{"compound": "CaAl2Si2-type BaCd2As2", "space_group": "P-3m1", "system": "(10-11) surface, 10.4 Å film", "method": "DFT-PBEsol", "E_surf [J m-2]": 0.72}